cubic Mn2MoN4 (space group Fd-3m) was studied in r2SCAN, where its enthalpy of formation equals -0.4 eV/atom.
monoclinic Fe3O10P2Zn (space group C2) was studied in r2SCAN+U, where its V/N equals 11 Å³/atom.
monoclinic HgSb2Se4 (space group C2/m) was studied in HSE06, where its calculated E_g^dir equals 1.18 eV.
trigonal P2SrZn2 (space group P-3m1) was studied in LAK, where its mass density equals 4.39 g/cm³ and its signed distance to the hull of all other phases (positive above) equals -104 meV/atom.